| crystal | symmetry | theory | result |
|---|---|---|---|
| La3Ce4Th4 | I4/mmm | r²SCAN | shear modulus G 26 GPa; E-modulus 64 GPa |
| Rb2SF6 | #12 | r²SCAN | V/N 19.0 Å3/atom |